Computed values

Task: estimate the r2SCAN+rVV10//rev-vdW-DF2 result for Br adatom on Al/Sc-terminated Al3Sc(111) (remark: the same calculation in rev-vdW-DF2 missed its lab check).
Answer: E_ads (negative if bound) -3.62 eV and ΔEf [HBr(g)/H2(g) reference] -1.93 eV